Calculated properties

Ba2DyPaS6 [P21/c] / r2SCAN+rVV10 / first-neighbor distance r(Pa–S): 2.62 Å / first-neighbor distance r(Dy–S): 2.69 Å / first-neighbor distance r(Ba–S): 3.15 Å
La2RhZn4Ga3 [P-4m2] / r²SCAN / first-neighbor distance r(Zn–Ga): 2.48 Å / first-neighbor distance r(Rh–Zn): 2.52 Å / first-neighbor distance r(La–Zn): 3.29 Å
LaAgInGa₂ [I4̄m2] / r²SCAN / shortest Ga–Ga distance: 2.45 Å / first-neighbor distance r(Ag–Ga): 2.72 Å / first-neighbor distance r(In–Ga): 2.72 Å / first-neighbor distance r(La–Ga): 3.35 Å
Sr₂Zn₃In₆ [P6̄2m] / r²SCAN / first-neighbor distance r(Zn–In): 2.68 Å / first-neighbor distance r(Sr–In): 3.46 Å
InNpO₄(OH)₂ [P1̄] / r²SCAN / first-neighbor distance r(O–H): 0.97 Å / first-neighbor distance r(Np–O): 1.90 Å / first-neighbor distance r(In–O): 2.09 Å
MgVPd₆ [P4/mmm] / r²SCAN / shortest Pd–Pd distance: 2.71 Å / first-neighbor distance r(V–Pd): 2.71 Å / first-neighbor distance r(Mg–Pd): 2.76 Å
Li₃Ag₂Cl₆ [C2/m] / r²SCAN / first-neighbor distance r(Li–Cl): 2.49 Å / first-neighbor distance r(Ag–Cl): 2.52 Å
C₁₁H₁₇ClO₃Pd [P1̄] / r2SCAN+rVV10 / first-neighbor distance r(H–C): 1.08 Å / first-neighbor distance r(C–O): 1.22 Å / shortest C–C distance: 1.41 Å / first-neighbor distance r(Pd–C): 2.08 Å / first-neighbor distance r(Pd–Cl): 2.39 Å
K₃Pb₄Cl₁₂ [Im3̄] / r2SCAN+rVV10 / first-neighbor distance r(Pb–Cl): 2.80 Å / first-neighbor distance r(K–Cl): 3.13 Å
ScW₄Mo₅ [P4/mmm] / r²SCAN / first-neighbor distance r(W–Mo): 2.68 Å / first-neighbor distance r(Sc–Mo): 2.90 Å
Co₂Ni [Cmcm] / r²SCAN / shortest Co–Co distance: 2.43 Å / shortest Ni–Ni distance: 2.43 Å
In11Te16 [P-4m2] / r2SCAN+rVV10 / first-neighbor distance r(In–Te): 2.81 Å
Fr₅NaI₆ [C2/m] / r2SCAN+rVV10 / first-neighbor distance r(Na–I): 3.37 Å / first-neighbor distance r(Fr–I): 3.82 Å
YbIrGe [Pnma] / r²SCAN / first-neighbor distance r(Ir–Ge): 2.53 Å / first-neighbor distance r(Yb–Ge): 2.96 Å
AgSnSbSe₃ [P2₁/m] / r2SCAN+rVV10 / first-neighbor distance r(Ag–Se): 2.64 Å / first-neighbor distance r(Sb–Se): 2.66 Å / first-neighbor distance r(Sn–Se): 2.89 Å
Mg₃PdZn₈ [R3m] / r²SCAN / shortest Zn–Zn distance: 2.50 Å / first-neighbor distance r(Mg–Zn): 2.87 Å / first-neighbor distance r(Pd–Zn): 2.93 Å